When ZnGa3 (P-6m2) (constrained to the ZnAl3 lattice) is calculated with PET-OMAD-S (machine-learned potential), the lowest optical phonon at the zone centre (negative if imaginary) is -39.35 cm⁻¹.

When MgMoRuIr (F-43m) is calculated with LDA, the lowest optical phonon at the zone centre (negative if imaginary) is 138.1 cm⁻¹.

When LiScRhAs (F-43m) is calculated with PBEsol, the lowest optical phonon at the zone centre (negative if imaginary) is 164.4 cm⁻¹ and the birefringence (extraordinary less ordinary index) is 0.000.

When Pb4CGe3 (P-4m2) (+3% (001) biaxial strain) is calculated with r²SCAN, the lowest optical phonon at the zone centre (negative if imaginary) is 29.44 cm⁻¹.

Measurements on MgO (Fm-3m) find an electronic permittivity of 3 (from n squared) and a refractive index of 1.74 (mean index). When MgO (P3m1) is calculated with PBEsol, the lowest optical phonon at the zone centre (negative if imaginary) is 84.08 cm⁻¹, the mean electronic relative permittivity is 3.081, the long-wavelength refractive index (mean over directions) is 1.755 and the birefringence (extraordinary less ordinary index) is 0.016.

When ordered K3AuI0.5Br1.5 (C2) is calculated with HSE06, the lowest optical phonon at the zone centre (negative if imaginary) is 33.05 cm⁻¹.

We ran HSE06 on wurtzite ZnO (P63mc) (-2% biaxial strain in the (10-10) plane) and found that its lowest optical phonon at the zone centre (negative if imaginary) is 95.92 cm⁻¹.

When Cu2ZnSnSe2Te2 (Fmm2) is calculated with r²SCAN, the lowest optical phonon at the zone centre (negative if imaginary) is 53.69 cm⁻¹, the mean lattice thermal conductivity at 300 K is 6.263 W/(m K) and the mean lattice thermal conductivity at 300 K with a single isotope of each element is 6.352 W/(m K).

We ran r²SCAN on TiAu2Cu (P4/mmm) and found that its lowest optical phonon at the zone centre (negative if imaginary) is 78.65 cm⁻¹.

We ran PBEsol on Zn3AgCu2 (P4/mmm) and found that its lowest optical phonon at the zone centre (negative if imaginary) is 80.84 cm⁻¹, its resistivity from phonons at 300 K (in the basal plane) is 4.617 μΩ cm, its resistivity from phonons at 300 K (along c) is 5.876 μΩ cm, its electron-phonon coupling constant λ is 0.327 and its electrons' mean free path at 300 K is 17.08 nm.

When Nb4Cu (Fmmm) is calculated with PBEsol, the lowest optical phonon at the zone centre (negative if imaginary) is 70.43 cm⁻¹.

When ordered Sn0.25Ge0.75S0.5Se0.5 (R3m) (-0.5% (0001) biaxial strain) is calculated with PET-OMat-S (machine-learned potential), the lowest optical phonon at the zone centre (negative if imaginary) is 41.12 cm⁻¹.

When InCuHfSe3 (Cmcm) is calculated with r²SCAN, the lowest optical phonon at the zone centre (negative if imaginary) is 24.56 cm⁻¹.

We ran PBEsol on LaLuO3 (Pnma) ([100] axis strained uniaxially by -1%) and found that its lowest optical phonon at the zone centre (negative if imaginary) is 71.37 cm⁻¹, its mean electronic relative permittivity is 4.783 and its long-wavelength refractive index (mean over directions) is 2.187.

We ran HSE06 on YTi2Rh3 (P4/mmm) (constrained to the YHf2Rh3 lattice) and found that its lowest optical phonon at the zone centre (negative if imaginary) is 50.09 cm⁻¹.

When InPO4 (I41/amd) is calculated with PBEsol, the lowest optical phonon at the zone centre (negative if imaginary) is 100.2 cm⁻¹, the mean electronic relative permittivity is 3.475, the mean linear thermal expansion coefficient at 300 K is 6.376 10⁻⁶/K, the thermal expansion coefficient across the c axis at 300 K is 8.113 10⁻⁶/K, the thermal expansion coefficient along the c axis at 300 K is 2.902 10⁻⁶/K and the mean Grüneisen parameter at 300 K is 1.040.